DFT results

At the DFT-r2SCAN level, Ru substituting for Fe (next to 4 Fe and 8 Ni) in Fe3Ni5 in Cmmm (1 in 12) shows a length of lattice vector a of 7.102 Å, a cell parameter along the b axis of 7.112 Å, a lattice parameter c of 3.521 Å, a ⟨d⟩ from the doped site to its 12 NNs of 2.534 Å and a relative change in mean atomic volume of 0.853 %. At the DFT-r2SCAN level, antimony on the chromium site (SbCr) (9-fold site) in orthorhombic Cr<sub>5</sub>B<sub>2</sub>P in Fmmm, orthorhombic (1 in 20) shows a length of lattice vector a of 7.822 Å, a cell parameter along the b axis of 7.887 Å, a lattice parameter c of 10.40 Å, a ⟨d⟩ from the doped site to its 9 NNs of 2.531 Å and a relative change in mean atomic volume of 3.129 %. At the DFT-r2SCAN level, manganese on the silver site (MnAg) in cubic NaAg<sub>3</sub>TiTe<sub>4</sub> in P-43m, cubic (1 in 12) shows a length of lattice vector a of 6.585 Å, a ⟨d⟩ from the doped site to its 4 NNs of 2.716 Å and a relative change in mean atomic volume of -0.139 %. At the DFT-r2SCAN level, monoclinic La<sub>2</sub>Zn<sub>2</sub>Al<sub>3</sub> in P2<sub>1</sub>/m, monoclinic shows a length of lattice vector a of 4.584 Å, a cell parameter along the b axis of 7.182 Å and a lattice parameter c of 10.02 Å. At the DFT-r2SCAN level, monoclinic Au<sub>4</sub>In<sub>2</sub>Sb in P2<sub>1</sub>/m, monoclinic shows a length of lattice vector a of 6.506 Å, a cell parameter along the b axis of 5.599 Å and a lattice parameter c of 8.695 Å. According to DFT-r2SCAN, triclinic ordered In<sub>0.8</sub>Ga<sub>0.2</sub>P<sub>0.4</sub>As<sub>0.6</sub> in P1, triclinic has a length of lattice vector a of 4.185 Å, a cell parameter along the b axis of 5.928 Å and a lattice parameter c of 11.13 Å. According to DFT-r2SCAN, lead on the silver site (PbAg) in orthorhombic Rb<sub>2</sub>AgBr<sub>3</sub> in Pnma, orthorhombic (1 in 8) has a length of lattice vector a of 9.645 Å, a cell parameter along the b axis of 4.719 Å, a lattice parameter c of 18.98 Å, a ⟨d⟩ from the doped site to its 4 NNs of 3.117 Å and a relative change in mean atomic volume of 2.168 %. According to DFT-r2SCAN, antimony on the tin site (SbSn) (site 2 of 2) in tetragonal ordered Sn<sub>0.375</sub>Si<sub>0.625</sub> in I-42m, tetragonal (1 in 15) has a length of lattice vector a of 5.891 Å, a lattice parameter c of 11.66 Å, a ⟨d⟩ from the doped site to its 4 NNs of 2.660 Å and a relative change in mean atomic volume of 0.346 %.